We ran DFT-r2SCAN on a silicon dopant on a boron site (site 3 of 3) in AlBP$_{2}$ (P3m1) (1 of 9 replaced) and found that its energy of substitution is 0.29 eV.
When a lead dopant on a bismuth site in a sheet of BiSbS$_{3}$ (1 of 4 replaced) is calculated with MACE-MPA-0 (machine-learned potential), the energy of substitution is -0.05 eV.
We ran r²SCAN+D3(BJ) on Br substituting for S (next to 3 Mo) in ZrMoS4 (P-6m2) (1 in 16) and found that its energy of substitution is 0.74 eV.
When a carbon dopant on a phosphorus site in ordered Ga$_{0.25}$Al$_{0.75}$P$_{0.5}$Sb$_{0.5}$ (P-4m2) (1 of 8 replaced) is calculated with DFT-PBE, the energy of substitution is 2.09 eV.
When a bismuth dopant on a selenium site (next to 1 Pt and 2 Sn) in SnPtSe$_{4}$ (P2/m) (1 of 16 replaced) is calculated with DFT (LDA) (remark: doubtful: it includes the strain energy of another functional's geometry), the energy of substitution is 1.01 eV.
We ran DFT (LDA) on a gallium dopant on a silicon site (site 3 of 4) in ordered TiSi$_{0.875}$Ge$_{0.125}$ (C2/m) (1 of 14 replaced) (remark: doubtful: it includes the strain energy of another functional's geometry) and found that its energy of substitution is 0.13 eV.
When Ga substituting for Al (site 2 of 4) in Al8As7Sb (C2) (1 in 16) is calculated with DFT-r2SCAN, the energy of substitution is 0.30 eV.
When a lead dopant on a bismuth site (site 2 of 2) in Bi$_{2}$FeAlO$_{6}$ (R3) (1 of 6 replaced) is calculated with DFT-PBE, the energy of substitution is 0.97 eV.
We ran DFT-PBE on an antimony dopant on a silicon site in ZnSnSi$_{2}$O$_{7}$ (C2) (1 of 6 replaced) (remark: doubtful: it includes the strain energy of another functional's geometry) and found that its energy of substitution is 5.93 eV.
We ran WC on a lithium dopant on a zinc site in Mg$_{5}$Zn (P2/m) (1 of 4 replaced) (remark: doubtful: it includes the strain energy of another functional's geometry) and found that its energy of substitution is -0.22 eV.
When an iodine dopant on a sulfur site (next to 3 In) in ordered In$_{0.5}$Ga$_{0.5}$S$_{0.5}$Se$_{0.5}$ (R3m) (1 of 8 replaced) is calculated with DFT (LDA) (remark: doubtful: it includes the strain energy of another functional's geometry), the energy of substitution is 1.19 eV.
When a tellurium dopant on a sulfur site (site 1 of 2) in ordered GaSe$_{0.5}$S$_{0.5}$ (P3m1) (1 of 8 replaced) is calculated with r²SCAN+D3(BJ) (remark: doubtful: it includes the strain energy of another functional's geometry), the energy of substitution is 0.95 eV.